First-principles data

r²SCAN gives Pt diffusion along the coincidence interface of Ru(0001) with Ti-terminated TiN(111) (lattices matched 16:13 by surface cells, in-plane rotation 13.9°, TiN lattice strained to fit by 0.3% and 0.3%) (remark: this method missed its lab check; an idealized interface) an energy of substitutional Pt above the most favourable Pt configuration there of 0.00 eV and a relative energy of the substitutional Pt–vacancy pair on Ru sites, referenced to the most stable Pt state there of 1.60 eV.